Simulation summary

- germanium monoxide (GeO) (P4/nmm), two-dimensional structure, 1 monolayer: r2SCAN+rVV10 ionization potential 5.97 eV
- FeCo, thin (010)-oriented layer, ~10 Å slab cut parallel to {110} of the cubic parent structure, with Ru occupying the outermost Fe sites: DFT (PBEsol) mean distance to the nearest neighbour 2.401 Å, height between the outermost atoms 8.250 Å, distance from a replaced site to the nearest atom of the rest of the film 2.417 Å